{"compound": "alpha-Si3N4", "system": "biaxially strained by -0.5% in the (11-20) plane", "method": "r2SCAN", "directionally averaged hole effective mass (harmonic mean) [m_0]": 1.369}
{"compound": "NaLiB2O4", "space_group": "I-4", "system": "uniaxial strain ∥ [110]: -3.6%, transverse dimensions constant", "method": "PBE+D3(BJ)", "remark": "doubtful: the cell isn't fully relaxed", "directionally averaged hole effective mass (harmonic mean) [m_0]": 3.548, "strain energy [meV/atom]": 8.913, "σ (uniaxial, tension positive) [GPa]": -9.540}
{"compound": "SnGeSe2", "space_group": "Pmc2_1", "method": "LDA", "directionally averaged hole effective mass (harmonic mean) [m_0]": 0.346}
{"compound": "YSc4InN6", "space_group": "C2/m", "method": "LAK", "directionally averaged hole effective mass (harmonic mean) [m_0]": 0.507}
{"compound": "MgLa2O4", "space_group": "I4/mmm", "system": "biaxially strained by +1.6% in the (001) plane", "method": "LDA (VWN)", "remark": "doubtful", "directionally averaged hole effective mass (harmonic mean) [m_0]": 2.319}
{"compound": "Ca3ZnO4", "space_group": "P4/mmm", "method": "PBEsol", "remark": "doubtful", "directionally averaged hole effective mass (harmonic mean) [m_0]": 1.435}
{"compound": "SnGe2Si2", "space_group": "Cm", "method": "PBEsol", "remark": "doubtful: the gap is so narrow that the bands may be inverted", "directionally averaged hole effective mass (harmonic mean) [m_0]": 0.085}
{"compound": "InGaAl5As7", "space_group": "Cm", "system": "uniaxial strain ∥ [010]: +2%, transverse dimensions constant", "method": "PBE", "directionally averaged hole effective mass (harmonic mean) [m_0]": 0.182, "strain energy [meV/atom]": 3.451, "σ (uniaxial, tension positive) [GPa]": 2.276}
{"compound": "LaLuAl2O6", "space_group": "Imm2", "method": "PBEsol", "remark": "doubtful", "directionally averaged hole effective mass (harmonic mean) [m_0]": 0.985}
{"compound": "Bi2InGaO6", "space_group": "P-6m2", "method": "WC", "directionally averaged hole effective mass (harmonic mean) [m_0]": 1.345}
{"compound": "NaNbO3", "space_group": "Amm2", "system": "uniaxial strain ∥ [010]: -3%, transverse dimensions constant", "method": "PBEsol", "remark": "doubtful", "directionally averaged hole effective mass (harmonic mean) [m_0]": 1.582}
{"compound": "Ga5P3As2", "space_group": "R3m", "system": "uniaxial strain ∥ [1-100]: -4.5%, transverse dimensions constant", "method": "PBE", "directionally averaged hole effective mass (harmonic mean) [m_0]": 0.175, "strain energy [meV/atom]": 21.27, "σ (uniaxial, tension positive) [GPa]": -6.913}
{"compound": "Cd3Br4Cl2", "space_group": "P-1", "method": "r2SCAN", "remark": "doubtful", "directionally averaged hole effective mass (harmonic mean) [m_0]": 1.209}
{"compound": "W3MoSe8", "space_group": "Imm2", "system": "biaxially strained by +1% in the (001) plane", "method": "GFN1-xTB (tight binding)", "directionally averaged hole effective mass (harmonic mean) [m_0]": 0.862, "strain energy [meV/atom]": 1.489, "average in-plane stress (tensile positive) [GPa]": 1.208}
{"compound": "Ba3ZrTi2O9", "space_group": "Pmm2", "system": "+3.6% biaxial strain in the (001) plane", "method": "LDA", "remark": "doubtful", "directionally averaged hole effective mass (harmonic mean) [m_0]": 1.285}
{"compound": "KLiNb2O6", "space_group": "R3m", "system": "biaxially strained by -0.8% in the (0001) plane", "method": "PBE", "remark": "doubtful", "directionally averaged hole effective mass (harmonic mean) [m_0]": 2.212}
{"compound": "Mg2CaHgO4", "space_group": "R3m", "system": "at 15 GPa", "method": "vdW-DF", "directionally averaged hole effective mass (harmonic mean) [m_0]": 1.509}
{"compound": "AlBN2", "space_group": "P3m1", "system": "at 20 GPa", "method": "PBE", "remark": "doubtful", "directionally averaged hole effective mass (harmonic mean) [m_0]": 1.013}
{"compound": "Pb2ZrTiO6", "space_group": "Pmm2", "system": "biaxially strained by +2.4% in the (010) plane", "method": "AM05+U", "directionally averaged hole effective mass (harmonic mean) [m_0]": 0.552, "strain energy [meV/atom]": 8.480, "average in-plane stress (tensile positive) [GPa]": 4.094}
{"compound": "Mg2GeSiN4", "space_group": "P21", "system": "-0.5% biaxial strain in the (010) plane", "method": "PBE+D3", "directionally averaged hole effective mass (harmonic mean) [m_0]": 1.610}
{"compound": "GeSe", "system": "two-dimensional (2D) nanosheet, -0.8% in-plane uniaxial strain perpendicular to the shortest lattice vector", "method": "PBE", "remark": "doubtful", "directionally averaged hole effective mass (harmonic mean) [m_0]": 1.604}
{"compound": "Cd4SiS6", "space_group": "Cc", "method": "PBEsol", "directionally averaged hole effective mass (harmonic mean) [m_0]": 1.128}
{"compound": "Ag2ClI", "space_group": "R-3m", "method": "PBE", "directionally averaged hole effective mass (harmonic mean) [m_0]": 0.461}
{"compound": "MgZnO2", "space_group": "P3m1", "system": "-3% biaxial strain in the (0001) plane", "method": "mBJ", "directionally averaged hole effective mass (harmonic mean) [m_0]": 1.488}